First-principles data

According to PET-OMat-S+D3(BJ) (machine-learned potential), AsSbSe3 in Pnma has a formation enthalpy of -0.2 eV per atom. According to PW91, CrF12K4Pt in R-3m has a magnetic moment per atom of 0.1 μ_B/atom. At the GW (G0W0 from PBE) level, AlBaHSi in P3m1 (+2% biaxial strain in the (10-10) plane) (remark: doubtful: the step to a band edge, which was taken from another method's bands, may not hold here) shows a calculated direct band gap of 1.505 eV. At the PBEsol level, L21 AlFe2V shows a bulk modulus B_0 of 239 GPa.